Within HISS, a neutral W vacancy in Zr2WSi2 (P4/mbm) (30-atom cell) is found to have a density of states N(E) averaged over approximately EF ± 0.4 eV of 0.281 states/eV per atom.
Within DFT-PBEsol, the (100) surface plane of tetragonal ErRu2Si2 (I4/mmm, tetragonal) (film thickness 8.3 Å) is found to have a net magnetization of 0.51 μ_B/atom.
A film with its surfaces parallel to the (001) planes of Al2AuZr (slab thickness of about 13 Å, indexed in the ordered cell, Al atoms nearest the surface replaced with In) was studied in DFT-PBEsol, where its density of states N(E) averaged over approximately EF ± 0.2 eV equals 0.706 states/eV per atom.
HfMo3S4Te2Se2 (Cm) was studied in DFT-HSE06, where its density of states N(E) averaged over approximately EF ± 0.4 eV equals 0.225 states/eV per atom.